SrIr4Ga2Ge4, (001)-cut slab, about 9 Å thick (on the ordered crystal's own axes), with Sn for the outermost Ge; DFT-PBEsol (remark: doubtful); electronic DOS in a window of about ±0.2 eV centered on the Fermi energy 0.364 states/eV per atom
Ti3Ta2Nb2N7 (Cm, monoclinic), neutral tantalum vacancy (site 1 of 2), 42-atom cell; r2SCAN+D3(BJ)-ATM; electronic DOS in a window of about ±0.4 eV centered on the Fermi energy 0.420 states/eV per atom
(110)-oriented La2AgCu surface (P4/mmm, tetragonal), 7.9 Å film; DFT-PBEsol; work function φ 3.0 eV
Mn2Co4PdPtNi8 (I-42m); DFT-PBEsol; mean atomic volume 11 Å³/atom
Mg7Ga4 (P-6m2, hexagonal); hybrid DFT (HSE06); electronic DOS in a window of about ±0.4 eV centered on the Fermi energy 0.258 states/eV per atom
(11-20)-oriented MgSc2Se surface (R-3m, rhombohedral), 7.2 Å film; vdW-DF2 (remark: doubtful: it includes the strain energy of another functional's geometry); E_surf 0.8 J m-2
monoclinic AlNbO4, niobium-site rhenium, 1 in 6; DFT (r2SCAN); total spin magnetic moment of the cell 2 μ_B; largest single-site spin moment (m_max) 0.897 μ_B
(110)-oriented MoNiCu2 surface (P4mm, tetragonal), 9.1 Å film; DFT-PBEsol; E_surf 2.5 J m-2
Ba6As4BiSb (P31m, trigonal); r2SCANh (remark: doubtful: it includes the strain energy of another functional's geometry); energy of mixing ΔE_mix (reference states: Ba3As2Bi and Ba3As2Sb, both in space group P-62m) 0.612 meV per atom
CsTl2NbTe4 (I-42m, tetragonal); SevenNet-l3i5 (machine-learned potential) (remark: without LO-TO splitting); highest optical phonon frequency at Γ 257 cm^-1
Nd2BiSb3O8I2 (I4mm); DFT-PBEsol; largest single-site spin moment (m_max) 2.801 μ_B; energy of mixing ΔE_mix (reference states: NdBi2O4I and NdSb2O4I, both in space group P4/mmm) -7.984 meV per atom
(100)-oriented Cu2SiSe3 surface (Imm2, orthorhombic), 11.7 Å film; DFT (r2SCAN); ionization potential 5.2 eV
Hf2Sn2S5Se3 (Pm, monoclinic), sulfur-site arsenic (site 2 of 5), 1 in 10; rVV10; energy of substitution 2.7 eV
Zn2SiO4 (I-42m, tetragonal); DFT-PBEsol (remark: without LO-TO splitting); highest optical phonon frequency at Γ 892 cm^-1
TiV3Mo4Pd4 (I4mm, tetragonal); DFT-PBEsol; formation energy -0.2 eV per atom
Sc3AlSe4Te2 (C2, monoclinic); DFT-PBEsol; formation energy -1.3 eV per atom
Ta2TiSi3C6 (P3m1, trigonal), neutral silicon on the tantalum site (site 2 of 2), 36-atom cell, from the pure elements; PET-OMat-S (machine-learned potential); E_f -0.1 eV
W4C3 (R-3m, rhombohedral); PET-OMat-S (machine-learned potential); elastic constant C44 163.2 GPa; Poisson's ratio (Voigt–Reuss–Hill average) 0.294; vL (polycrystal) 5.746 km/s; polycrystalline shear wave velocity 3.103 km/s; θD from elastic constants 457.7 K
AgTlI2 (I4/mcm, tetragonal), neutral thallium vacancy, 32-atom cell; HLE16; calculated largest energy gap near the Fermi level 3.351 eV; calculated occupied-unoccupied gap 0.000 eV
NbIrZn (P-62m, hexagonal), zinc-site magnesium, 1 in 9; DFT (r2SCAN); electronic DOS in a window of about ±0.4 eV centered on the Fermi energy 0.692 states/eV per atom
Zr3HfTi2GeSi2 (Amm2, orthorhombic); hybrid DFT (HSE06) (remark: doubtful: it includes the strain energy of another functional's geometry); formation energy -0.8 eV per atom
Ta3WAs4 (Cc, monoclinic); SevenNet-l3i5 (machine-learned potential) (remark: doubtful: it relaxed to a cell whose proportions differ from the given one's by over 8%); polycrystalline shear wave velocity 2.191 km/s; θD from elastic constants 282.2 K
(100)-oriented Sn3O4 surface (Pbam, orthorhombic), 14.6 Å film; hybrid DFT (HSE06); EA 4.0 eV
LaAuAs, (11-20) film, about 9 Å thick (on the ordered crystal's own axes), with Ni for the outermost Au; HISS (remark: doubtful: this k-mesh is coarse for a metal); work function φ 3.0 eV